First-principles data

| crystal | system | functional | remark | result |
|---|---|---|---|---|
| reaction Ru(CH₃C(O)CHC(CH₂)O)(acac)2* → Ru(acac)2* + CH₃C(O)CHC(CH₂)O* on Ru(10-11) | acac: acetylacetonate | optB88-vdW//rev-vdW-DF2 | this method puts whole depositions too far uphill; close to its periodic image, so may depend on the cell's size | reaction energy E_rxn, non-interacting separate adsorbates -0.50 eV |
| amorphous In-Ga oxide (In:Ga = 1:1) | In atom (bonded to 5 O; to 6 O without the defect; 3.05 Å from the defect) at an O vacancy with one H 3.2 Å away (charge -1; as H on metal; the missing O was bonded to 3 In and 1 Ga; the metals nearest to the vacant site are Ga at 1.7 Å, In at 1.8 Å, In at 2.5 Å, Ga at 3.6 Å and Ga at 3.7 Å) | r²SCAN | such values missed their lab check, which had only other elements; a learned potential made the glass; metals trap two of the electrons, and in HSE06 such forms are almost never as stable as charge +1 | ¹¹⁵In quadrupole coupling C_Q (eQV_zz/h) -175 MHz; electric-field-gradient (EFG) asymmetry η 0.19 |
| W(110), with half a layer of O in threefold hollows (2×1) | reaction SiH3(NiPr2) → SiH3* + NiPr2* (dissociative adsorption), 1.13 nm² cell | r2SCAN+rVV10 | - | ZPE correction to the activation barrier, relative to the adsorbed state -0.04 eV; zero-point vibrational energy (ZPVE) correction to the TS energy, relative to the separated reactants -0.04 eV; zero-point correction to E_ads before reaction -0.01 eV; ΔZPE of reaction (separated reactants → product) -0.07 eV |
| reaction AlH(CH3)2* → AlH(CH3)* + CH3* on Al-terminated RuAl(100) precovered with 2.5 Me-amd per nm² | 1.61 nm² cell, Me-amd: N,N'-dimethylacetamidinate | rev-vdW-DF2 | - | transition-state Al–C bond length for the bond being broken 3.59 Å; imaginary frequency of the transition state (magnitude, rigid slab) 212 cm-1; q_ads(TS), net Bader charge -0.59 e; ΔE_ZPE‡ for the forward reaction -0.06 eV |